First-principles data

Formula & Space group & Functional & Formation energy [eV/atom] \\
\hline
Ca1 In2 N4 Sn1 & Pmn2$_{1}$ & DFT-r2SCAN & -0.33 \\